DFT results

formula  symmetry  case  theory  remark  result  experiment
orthorhombic PbGe₅Si₂  Pmm2, No. 25  -  LDA  -  density of states within about 0.2 eV of the Fermi energy 0.042 states/eV per atom  -
rhombohedral InGeTe  R3̄m, No. 166  -  rVV10  -  cell volume per atom 32.7 Å³/atom  -
trigonal Hf₂ZrSSe₅  P3m1, No. 156  lattice parameters set to Hf₂TiSSe₅ values  r2SCAN+D3(BJ)  -  wavenumber of the lowest-lying optical phonon at the Brillouin zone centre (negative if imaginary) 21.39 cm^-1  -
tetragonal SnSi₄C₅  I4̄, No. 82  -  r²SCAN  doubtful  average electron effective mass 0.31 mₑ  -
tetragonal LaLu₂Cu  P4mm, No. 99  -  PBEsol  -  heat of formation -0.03 eV/atom  -
tetragonal Mg₅SeTe₄  I4̄m2, No. 119  -  PBEsol  -  C13 33.31 GPa; C33 45.28 GPa; C44 17.01 GPa; VRH Poisson's ratio 0.356; aggregate compressional wave velocity V_P 3.823 km s⁻¹; transverse wave speed c_T in a polycrystalline solid 1.806 km s⁻¹  -
monoclinic Sc₂AlGaN₄  C2/m, No. 12  +2.4% equibiaxial strain in (001), other strain components zero  r2SCAN+D3(BJ)-ATM+SOC  -  calculated minimum direct band gap 1.955 eV  -
orthorhombic TaRhPdAg  Pmmm, No. 47  -  HSE06  -  density of states within about 0.2 eV of the Fermi energy 0.812 states/eV per atom; average Fermi velocity 3.473 10⁵ m/s; G_H 54.15 GPa; Hill-averaged Young's modulus 149.5 GPa; VRH Poisson's ratio 0.381; aggregate compressional wave velocity V_P 4.591 km s⁻¹  -
CoTe2  Pa-3  -  PBEsol  -  heat of formation -0.24 eV/atom  CoTe2 (Pnnm): formation enthalpy -19.5 kcal/mol, or -0.282 eV/atom (measured at 603-723 K, corrected to 298 K with estimated heat capacity change, emf cell)
cubic MnIn₄  Im3̄m, No. 229  -  PET-OMat-S (machine-learned potential)  -  heat of formation 0.02 eV/atom  -
KAu2  Imma  -  HISS  without LO-TO splitting  highest optical phonon frequency at Γ 139 cm^-1  -
orthorhombic TiMoCSi  Pmm2, No. 25  -  PBEsol  -  calculated bandgap 0.00 eV  -